Q: What does r2SCAN+rVV10 give for SeS2 (space group C2)?
A: The VB1–VB2 splitting is 0.74 eV.

Q: What does r2SCAN+U give for magnetoplumbite-type Cr₉Ga₃SrO₁₉?
A: The basal-plane hole effective mass is 25 mₑ.

Task: estimate the DFT (r2SCAN) result for tetragonal FeMoTa₆ (space group No. 139).
Answer: Ta-5d N(E_F) per eV per Ta atom 0.58, Mo-4d N(E_F) per eV per Mo atom 0.46 and Fe-3d N(E_F) per eV per Fe atom 0.60

Task: estimate the DFT (r2SCAN) result for orthorhombic BaCuCO₃F₂ (space group No. 57).
Answer: per-atom electron population of the occupied O(2p) states 4.8, occupied O 2p band centre relative to the VBM -4.48 eV, per-atom electron population of the occupied F(2p) states 5.8 and occupied F 2p band centre relative to the VBM -4.06 eV

Q: What does DFT (r2SCAN) give for AgGeNbO5 (space group C2/c)?
A: The volume is 13.1 Å^3/atom.

Task: estimate the DFT (r2SCAN) result for trigonal Cu₂NdLaO₄ (space group No. 164) (remark: 4f levels left out).
Answer: hull distance 31 meV per atom and calculated density 5.57 g/cm^3

Q: What does DFT (r2SCAN) give for triclinic AuNi₂Se₄ (space group No. 2)?
A: The main component V_zz of the EFG tensor at Ni is 5.47 ×10²¹ V/m², the η_Q(Ni) is 0.82, the absolute value of eQV_zz/h at the nickel nucleus is 21.4 MHz and the Ni NQR frequency ν_NQR (highest line) is 11.8 MHz.

Q: What does DFT (r2SCAN) give for Hf4C2TeS (space group P-6m2)?
A: The elastic constant C11 is 301 GPa, the elastic constant C12 is 82.1 GPa, the elastic constant C13 is 98.0 GPa, the elastic constant C33 is 321 GPa and the elastic constant C44 is 128 GPa.

Q: What does r2SCAN+rVV10 give for monoclinic C₆H₁₆Cl₂CuN₈O₂S₂ (space group No. 14)?
A: The minimum hydrogen–chlorine bond distance d_min is 2.13 angstrom.

Q: What does r2SCAN+U give for Y2NiAlO6 (space group P21/c)?
A: The modulus of rigidity (G) is 93.5 GPa, the modulus of elasticity in tension is 241 GPa, the Poisson ratio is 0.29, the calculated density is 5.70 g/cm^3, the K is 188 GPa and the A^U is 0.35.

Q: What does DFT (r2SCAN) give for rhombohedral ZnCuNiBa (space group No. 160)?
A: The formation energy per atom is -0.14 eV per atom.

Q: What does r2SCAN+rVV10 give for C8H10BaN4O8 (space group P-1)?
A: The elastic constant C11 is 31.4 GPa, the elastic constant C12 is 25.4 GPa, the elastic constant C13 is 28.8 GPa, the elastic constant C22 is 101 GPa, the elastic constant C23 is 37.0 GPa and the elastic constant C33 is 70.3 GPa.

Q: What does r2SCAN+rVV10 give for monoclinic Ga₆CaSe₁₀ (space group No. 5)?
A: The average QTAIM atomic volume of Ca is 14.4 Å^3, the average QTAIM atomic volume of Ga is 13.9 Å^3 and the average QTAIM atomic volume of Se is 33.5 Å^3.

Task: estimate the DFT (r2SCAN) result for Sc2Zn3Al3 (space group Pmmm).
Answer: C_abs/V of a small sphere in water (400–700 nm) 15 μm²/μm³ and C_abs/V of a small sphere in water (700–1350 nm) 5.8 μm²/μm³

Task: estimate the DFT (r2SCAN) result for Li2NpMoO6 (space group R3).
Answer: volume 11.4 Å^3/atom

Q: What does DFT (r2SCAN) give for YCoSi2 (space group P21/m)?
A: The formation energy per atom is -0.75 eV per atom.

Q: What does DFT (r2SCAN) give for orthorhombic AuYS₂ (space group No. 62)?
A: The VB1–VB2 splitting is 0.00 eV.

Q: What does hybrid DFT (HSE06) give for triclinic Co₄Sr₃RaO₁₂ (space group No. 1)?
A: The maximum magnitude of the atomic-sphere moment μ(Co) is 0.96 Bohr magnetons.

Task: estimate the DFT (r2SCAN) result for tetragonal CuNiY₂C (space group No. 123).
Answer: C_abs/V of a small sphere in water (400–700 nm) 20 μm²/μm³ and C_abs/V of a small sphere in water (700–1350 nm) 8.4 μm²/μm³

Q: What does r2SCAN+rVV10 give for monoclinic C₁₂H₇LaN₂O₇ (space group No. 9)?
A: The elastic constant C46 is 2.9 GPa.

Q: What does r2SCAN+rVV10 give for tetragonal Ba₄Sb₂N (space group No. 139)?
A: The CIELAB lightness is 63, the a* value is -6, the b* (CIELAB color) is 0.00 and the colour coordinate C* (CIELAB) is 6.

Q: What does DFT (r2SCAN) give for Ca2IrIn8 (space group P4/mmm)?
A: The incompressibility is 57 GPa.

Q: What does r2SCAN+rVV10 give for monoclinic InRb₆P₃S₁₄ (space group No. 15)?
A: The main component V_zz of the EFG tensor at In is 7.15 ×10²¹ V/m², the η_Q(In) is 0.21, the absolute value of eQV_zz/h at the indium nucleus is 134 MHz and the In NQR frequency ν_NQR (highest line) is 22.2 MHz.

Task: estimate the r2SCAN+rVV10 result for monoclinic ordered K₂AuI₀.₅Br₀.₅ (space group No. 10).
Answer: VB1–VB2 splitting 0.22 eV